First-principles data

| Compound | Space group | System | Method | Remark | E$_{rel}$ (reference: C222 ordering, 67% unlike pairs) [meV atom⁻¹] |
|---|---|---|---|---|---|
| SnSi2O6 | C222 | P2 order with 33% unlike pairs | DFT (PBEsol) | doubtful: a label or description may not fit the structure that was computed | 17.64 |